Simulation summary

Calculations on Pt3LaGe [I4mm, tetragonal] with r2SCAN yield a DOS at E_F of 0.52 per eV per atom.

Calculations on CdBe2Zr2 [Cmmm, orthorhombic] with r2SCAN yield a DOS at E_F of 0.49 per eV per atom.

With r2SCAN, we obtain for Sn3GaIr2Ba2 [Cm, monoclinic] a DOS at E_F of 0.57 per eV per atom.

With r2SCAN, we obtain for Cu4Sr2GeP3 [P-4m2, tetragonal] a DOS at E_F of 0.33 per eV per atom.